At the HSE06 level, Al1 Cu2 Sr1 (R-3m, rhombohedral) shows a calculated Eg of 0.0 eV. According to HSE06, Ir1 Pt2 Si3 (P4/mmm, tetragonal) has a formation energy per atom of -0.3 eV per atom.